{"compound": "Sc4Sb4SeS3", "space_group": "I4mm", "method": "r2SCAN-L", "remark": "doubtful: it includes the strain energy of another functional's geometry", "E_f [eV per atom]": -1.2}
{"compound": "Hf2Pt9Ga", "space_group": "P4/mmm", "system": "neutral Pt_Hf defect, 24-atom cell", "method": "r2SCAN+SOC", "near-Fermi-level density of states (DOS, window half-width ≈ 0.4 eV) [states/eV per atom]": 0.671}
{"compound": "(110) Ag4CuIn surface", "space_group": "P4/mmm", "system": "4.2 Å film", "method": "GGA-PBEsol", "theoretical band-gap energy [eV]": 0.0}
{"compound": "Sc2CoSi2", "space_group": "P4/mbm", "method": "r²SCAN", "lattice parameter a [Å]": 6.138, "c-axis lattice parameter [Å]": 4.183, "density ρ [g/cm^3]": 4.321, "⟨dNN⟩ [Å]": 2.485, "closest atom–atom distance [Å]": 2.372}
{"compound": "ilmenite NiTiO3", "space_group": "R-3", "system": "Te substituting for Ti, 1 in 8", "method": "HSE", "remark": "not the ground state", "theoretical maximum bandgap in the neighbourhood of the Fermi energy [eV]": 2.574, "theoretical HOMO-LUMO gap [eV]": 2.574, "total spin moment per cell [Bohr magnetons]": 16, "largest atomic spin magnetic moment [Bohr magnetons]": 1.742}
{"compound": "(001) Hf2CrN3 surface", "space_group": "Immm", "system": "9.2 Å film", "method": "N12", "near-Fermi-level density of states (DOS, window half-width ≈ 0.2 eV) [states/eV per atom]": 0.470, "spin polarization near the Fermi level [%]": -13.84, "largest atomic spin magnetic moment [Bohr magnetons]": 2.378}
{"compound": "Ta2Rh2GaAl", "space_group": "Amm2", "method": "HISS", "volume per atom [A^3/atom]": 15}
{"compound": "(110) RuPt5Pd4 surface", "space_group": "P4/mmm", "system": "7.7 Å film", "method": "PET-OMAD-S (machine-learned potential)", "surface energy σ [J/m2]": 2.1}